DFT results

- La2NiSnO6 (No. 123): AM05 net moment 0.1 μB per atom
- Co3CuAl3 (No. 160): HSEsol net moment 0.7 μB per atom
- MgV3O8 (No. 12): r²SCAN net moment 0.1 μB per atom
- EuMg2AgSi (No. 107): r²SCAN net moment 1.4 μB per atom
- AlB2-type MnB2 (No. 191), sheared by +3.38% between the [1-100] and [0001] axes: HISS net moment 0.0 μB per atom [lab value: unstrained MnB2 (AlB2 type, P6/mmm): saturation moment per atom = 0.0633 μB]
- BaLaFeBiO6 (No. 8): r²SCAN net moment 0.4 μB per atom
- TiMnFePt (Pmmm), -1.2% uniaxial strain along [001]: r²SCAN (remark: doubtful) net moment 1.2 μB per atom
- Ta3Nb2CrC6 (No. 156), uniaxial strain ∥ [1-100]: -1.5%: LDA net moment 0.1 μB per atom